isolated Co adatom on Pt(111) under 3% biaxial tensile strain
functional: RPBE
remark: the same calculation in r2SCAN+rVV10 missed its lab check on metal adatoms; the program warned about an electronic state
energy change on adsorbing an isolated atom on the surface (negative if bound): -3.669 eV

bare (111)-oriented rhodium surface, ordered monolayer of the carboxylic acid C12H24O3 (R-COOH → RCOO* + ½ H2, R = 11-hydroxyundecyl), 4.02 molecules/nm², 1 per cell
functional: rev-vdW-DF2
remark: not checked against measurements
reaction energy per molecule relative to the uncoated surface and gas-phase molecules (negative = favorable): -1.79 eV
ΔE_rxn per unit area (vs uncoated surface + gas, negative if exothermic): -7.2 eV/nm²
substrate work function before coating: 5.47 eV

elementary step cyclo[C(CH2O)CHCHCHCH]* + O* -> cyclo[C(CHO)CHCHCHCH]* + OH* on the Ir(100) surface
functional: harmonic transition-state theory on RPBE//rev-vdW-DF2
log10 of the site-normalized forward rate constant in s⁻¹ at unit coverages, 200 °C: 1.6
log10 of the site-normalized forward rate constant in s⁻¹ at unit coverages, 300 °C: 3.7
log10 of the site-normalized forward rate constant in s⁻¹ at unit coverages, 400 °C: 5.1
log10 of the reverse rate coefficient in s⁻¹ per surface site at 300 °C, for unit coverages of the reacting species: 1.7

α-cristobalite SiO2(101) with 4.9 single silanols per nm², reaction O-W(NtBu)2(NMe2)* + H2O + H2O → O-W(NtBu)2(OH)* + HNMe2 + H2O (co-reactant's ligand exchange; following O-H* + W(NtBu)2(NMe2)2 → O-W(NtBu)2(NMe2)* + HNMe2; the grafted W is bonded to one O of the surface), 1.63 nm² cell
functional: HSE06-D3(BJ)//r2SCAN+rVV10
remark: not checked against measurements
pre-reaction co-adsorption energy of both molecules, negative if bound: -0.54 eV
ΔE from infinitely separated reactants to infinitely separated products: 0.17 eV
final-state energy with the by-product desorbed, referenced to the isolated reactants (best site found): 0.02 eV
reaction energy from isolated reactants to adsorbed products (before desorption): -1.23 eV
desorption energy of both products into the gas phase: 1.40 eV

amorphous InGaZnO4 with 6.9 OH per nm², band of the bend of OH bonded to two Zn (the higher in wavenumber of 2 such; one mode per cell) at the reacting site after the step O-MoO2Cl* + H2O → O-MoO2(OH)* + HCl (earlier: MoO2Cl2 binds at O-H and loses Cl as HCl), 1.2 nm² cell
functional: r2SCAN+rVV10
remark: such values missed their lab check in r2SCAN+rVV10; one small patch, and a learned potential made the glass; the product may have lower forms
harm. freq.: 945 1/cm
harmonic frequency with H replaced by D: 687 1/cm

Zn/Zr co-substituted GaN in the layered hexagonal phase, kept flat, with cation-site fractions of 8.33% and 8.33%, respectively, lattice-matched in plane to wurtzite (0001), biaxially strained by 0%, one SQS supercell (Ga40Zn4Zr4N48)
functional: r²SCAN
remark: not checked against measurements
ΔE relative to the wurtzite film: 441.3 meV per formula unit

heavily doped GaP (F-43m) with 3.12% substitution of P by Si ([Si] = 7.7×10²⁰ cm⁻³), neutral dopants in a periodic supercell, undoped r2SCAN lattice parameters, without SOC
functional: r²SCAN
remark: not checked against measurements
ε_v − ε_F for the undoped host with a jellium background at matched hole concentration: 0.215 eV

4H-SiC, Cl-C pair (Cl_C–C_Si), 4H, q = 0, Cs symmetry
functional: RPBE at r2SCAN's lattice
⟨d(C–C)⟩ over 3 C neighbors of the defect C: 1.594 Å

breaking of the Si-O bond of Si(OH)3-OH with H3PO4 as the aqueous etchant, 1 further explicit water, etchant at 1 M, a competing associative pathway, the lowest found being a different one
functional: DLPNO-CCSD(T)/CBS//B3LYP-D4 plus ωB97M-V/SMD solvation
remark: this method missed its lab check
activation free energy at 25 °C (largest rise from the reactants or any earlier minimum): 64.1 kJ/mol

amorphous In-Ga-Zn-O (In:Ga:Zn = 3:1:2), In atom (bonded to 5 O; 2.50 Å from the defect) at an O vacancy (charge +2; the missing O was bonded to 3 In; nearest metals In at 2.5 Å, In at 2.6 Å, In at 3.0 Å, Zn at 3.2 Å and Zn at 3.4 Å)
functional: HSE06 on r2SCAN geometries
remark: such values missed their lab check, which had only other elements; a learned potential made the glass
¹¹⁵In NQCC (C_Q): 420 MHz

Sn_Al in NiAl(100) (Al termination, depth 2.9 Å)
functional: rev-vdW-DF2
remark: this method missed its lab check on pure metals; the clean slab may be magnetic
E_f(Sn_Al) with μ_Sn from solid α-Sn and μ_Al from solid Al: 1.59 eV

monoclinic HfO2, Zr-C pair (Zr_Hf–C_O), charge +1, spin 1/2, on the O site with 3 Hf at a mean 2.08 Å, about C1 symmetry, nucleus: Zr with 6 O at 2.08 to 2.22 Å and 1 C at 2.14 Å, part of the defect, 2.14 Å from the atom with the most spin
functional: PBEsol on HSE06 geometries
remark: the isotropic part lacks core polarization
⁹¹Zr dipolar hyperfine term T (A∥ = a_iso + 2T): -2.44 MHz